{"compound": "unsaturated bond on a Ga atom bonded to three N atoms, close to the interface of Si3N4 on the polar faces of GaN", "system": "0.6 Å into the GaN from interface 1, the Ga face, (0001), of GaN against Si3N4, total charge 0, reaction: Ga-H + HF → Ga-F + H2", "method": "r²SCAN", "remark": "one path at one site in one model; not checked against measurements", "reaction energy referenced to isolated reactants, with the products fully separated [eV]": -1.10}
{"compound": "rock-salt lead selenide", "system": "W in an interstitial position", "method": "r2SCAN+rVV10 with HSE06 band edges", "remark": "a lower state may be missing; this method missed its lab check on levels", "zero-phonon line energy E_ZPL for capture of a hole by the defect with charge +3 [eV]": 0.55, "Franck-Condon shift d_FC for capture of a hole by a center of charge +3 [eV]": 0.26, "average vibrational quantum for hole capture by a center of charge +3 [meV]": 16, "lower-bound Huang-Rhys factor for capture of a hole by the defect with charge +3": 16.3, "classical hole capture barrier from the configuration coordinate diagram (initial charge +3) [eV]": 0.08, "emission FWHM at room temperature for hole capture in charge state +3 [eV]": 0.28}
{"compound": "interstitial hydrogen in amorphous InGaZnO4 quenched at 3 K/ps", "system": "average over samples", "method": "HSE06 + transition-state theory with r2SCAN prefactors", "remark": "a learned potential made the glass; the activation energy is too high, to judge by measurements", "log10 D_eff [cm²/s] (T = 100 °C, E_F = CBM, trapping at q = -1)": -17.4, "log10 D_eff [cm²/s] (T = 200 °C, E_F = CBM, trapping at q = -1)": -14.0}
{"compound": "hydroxylated rutile SnO2(110), 4.7 OH_t and 4.7 OH_b per nm²", "system": "F atom (in F5W; bonded to W) of the adsorbed product of the step O-H* + WF6 → O-WF5* + HF, at a coverage of 0.78/nm²", "method": "r2SCAN ΔSCF on r2SCAN+rVV10 geometries", "remark": "not checked against measurements; the product may have lower forms; less sure, as electrons probably drifted into a level that the hole pulls down", "F 1s XPS chemical shift referenced to the F atom bonded to W in the free WF6 molecule [eV]": -3.11, "final-state contribution to the F 1s core-level shift relative to F bonded to W in gas-phase WF6 [eV]": -1.09}
{"compound": "Co(0001) (clean surface)", "system": "O atom (bonded to N, and to Co of the surface) of intact adsorbed N2O, at a coverage of 1.19/nm²", "method": "RPBE ΔSCF on r2SCAN+rVV10 geometries", "remark": "at best metastable, as a reacted form is lower", "O 1s core-level binding energy (CLBE, Fermi-level reference, aligned to one measured peak) [eV]": 530.18}
{"compound": "amorphous In-Ga-Zn oxide (In:Ga:Zn = 2:1:2)", "system": "O vacancy holding one H (charge 0; with one electron trapped on metals)", "method": "HSE06 on r2SCAN geometries", "remark": "not checked against measurements; a learned potential made the glass; such forms are almost never the stable ones; some sites may ionize in a larger cell; some sites have a separate and much higher structure than the next lower charge's", "average overall EPR linewidth (standard deviation) from In, Ga and H hyperfine interactions for 12 sites [mT]": 355.7, "minimum standard deviation of the full EPR spectrum due to In, Ga and H hyperfine coupling among 12 sites [mT]": 62.0, "total In, Ga and H hyperfine broadening of the ESR signal (1σ), highest of 12 sites [mT]": 718.4, "1σ scatter over 12 sites in the square root of the second central moment of the full ESR spectrum from In, Ga and H hyperfine splittings [mT]": 235.9}
{"compound": "the gas-phase dissociative electron attachment e⁻ + ScH(NMe2)2 → Sc(NMe2)2 + H⁻", "method": "PBE0-D3(BJ)//ωB97X-D3(BJ)", "remark": "not checked against measurements", "thermochemical onset at 0 K [eV]": 2.46}
{"compound": "Sb_3/SiO2(101) (α-cristobalite, 2.4 OSiMe3 nm⁻², 2.4 OH nm⁻²)", "system": "putative global minimum, unreacted with the surface", "method": "rev-vdW-DF2", "remark": "the same calculation in r2SCAN+rVV10 missed its lab check; may include a change of the surface itself; an atom lies within the surface", "binding energy per atom relative to free atoms (positive = bound) [eV]": 2.03}